The (101) surface of BaSO4 in Pnma was studied in r²SCAN, where its specific surface energy equals 0.5 J/m².
Within r²SCAN, Ca<sub>12</sub>ThTi<sub>11</sub>B<sub>24</sub>O<sub>72</sub> in P-1 is found to have a density of 3.46 g/cm³, an energy relative to competing phases of 15 meV/atom and a cohesion energy of 6.66 eV per atom.
Within r²SCAN, Na<sub>3</sub>B<sub>5</sub>O<sub>8</sub>S in P2<sub>1</sub>/c is found to have a magnetic moment per atom of 0.0 μ_B/atom.
Ni<sub>7</sub>Fe<sub>5</sub> in P4/mmm was studied in r²SCAN, where its weighted surface energy γ̄ (Wulff shape) equals 2.45 J/m², its equilibrium crystal shape (ECS) flatness equals 1.01, its elongation ratio of the Wulff shape equals 1, its equilibrium morphology sphericity equals 0.95 and its E<sub>f</sub> of a 5 nm nanoparticle equals 0.104 eV per atom.
Within r²SCAN, AlGd<sub>2</sub>Ge<sub>6</sub> in C2/m is found to have a magnetic moment per atom of 0.0 μ_B/atom.
Within r²SCAN, Heusler SnMnRu<sub>2</sub> is found to have a bulk modulus B of 204 GPa.
Within r²SCAN, ZnLa<sub>3</sub>O in Imma is found to have a volume of 25 Å3/atom.
Within an optimally tuned hybrid (PBE-based, with a spin-orbit correction), In<sub>2</sub>MgO<sub>4</sub> in P4<sub>1</sub>22 is found to have a calculated band gap indirectness (E<sub>dir</sub> − E<sub>g</sub>) from the optimally tuned hybrid of 0.02 eV.
Co<sub>3</sub>O<sub>2</sub>F<sub>4</sub> in P2<sub>1</sub>/c was studied in r2SCAN+rVV10, where its highest magnetic moment on any atom equals 2.64 Bohr magnetons, its saturation magnetization equals 0.00 T and its energy gain of the FM state over the most stable alternative spin configuration equals -226 meV per magnetic atom.
Hf4Ni3Rh in Pmm2 was studied in r²SCAN, where its magnetic moment per atom equals 0.0 μ_B/atom.
CrSr<sub>16</sub>Si<sub>7</sub>O<sub>32</sub> in P1 was studied in r2SCAN0, where its calculated bandgap equals 5.4 eV.
NiNbAs(111) surface in Pnma (no spin) was studied in r²SCAN, where its specific surface energy equals 1.7 J/m².